1. gaseous SiH3(CH2tBu)⁺, doublet, cation of: (neopentyl)silane: ωB97X-D3(BJ) ZPE 4.714 eV
2. gaseous Si(vinyl)F3⁻, doublet, anion of: trifluoro(vinyl)silane: ωB97X-D3(BJ) (remark: the ion is at best metastable) ZPE 1.282 eV
3. gaseous Ge(OEt)2⁺, doublet, rearranged, cation of: diethoxogermanium: ωB97X-D3(BJ) ZPE 3.779 eV
4. gaseous Te(CF3)⁺, triplet, cation of: (trifluoromethyl)tellurium: ωB97X-D3(BJ) ZPE 0.377 eV, harmonic frequency of the softest vibrational mode 202 cm^-1, harmonic wavenumber of the highest-frequency mode 1282 cm^-1
5. gaseous Si(SH)4⁺, doublet, cation of: tetrakis(sulfanyl)silane: ωB97X-D3(BJ) ZPE 1.122 eV
6. gaseous Al(OH2)⁻, singlet, rearranged, anion of: aquaaluminium: ωB97X-D3(BJ) ZPE 0.491 eV
7. gaseous SiCl3(OPh)⁺, doublet, cation of: trichloro(phenoxy)silane: ωB97X-D3(BJ) ZPE 2.766 eV
8. gaseous Rh(CO)(CNMe)⁻, singlet, anion of: carbonyl(methyl isocyanide)rhodium: ωB97X-D3(BJ) ZPE 1.483 eV
9. gaseous MoBr3⁺, triplet, cation of: molybdenum tribromide: ωB97X-D3(BJ) ZPE 0.072 eV
10. gaseous RuF2(CO)⁺, quartet, cation of: carbonyldifluororuthenium: ωB97X-D3(BJ) ZPE 0.335 eV, harmonic frequency of the softest vibrational mode 100 cm^-1, harmonic wavenumber of the highest-frequency mode 2360 cm^-1
11. gaseous InCl(OiPr), name: chloro(isopropoxo)indium: ωB97X-D3(BJ) ZPE 2.687 eV
12. gaseous SiH2(NCMe)⁻, doublet, in loosely held pieces, anion of: (acetonitrile)dihydridosilicon: ωB97X-D3(BJ) ZPE 1.573 eV
13. gaseous RuCl2(CO)4⁺, doublet, cation of: tetracarbonyldichlororuthenium: ωB97X-D3(BJ) ZPE 1.021 eV
14. gaseous Fe(dmbd)(CO)2⁺, doublet, cation of: dicarbonyl(2,3-dimethylbutadiene)iron: ωB97X-D3(BJ) (remark: a ground state's spin is unsure) ZPE 4.460 eV
15. gaseous CH2=CMeCOOMe⁻, doublet, anion of: methyl methacrylate: ωB97X-D3(BJ) (remark: the ion is at best metastable) ZPE 3.248 eV
16. gaseous 1,2,4,5-C6H2F4⁺, doublet, cation of: 1,2,4,5-tetrafluorobenzene: ωB97X-D3(BJ) ZPE 1.870 eV